Within DFT (r2SCAN), LaNi$_{3}$Cu$_{2}$ (P6/mmm) (-2.4% biaxial strain in the (0001) plane) is found to have a lowest zone-centre optic mode frequency (negative when imaginary) of 46.56 1/cm.
Within vdW-DF, MgGeBi$_{2}$ (I$\bar{4}$2d) is found to have a lowest zone-centre optic mode frequency (negative when imaginary) of 31.83 1/cm.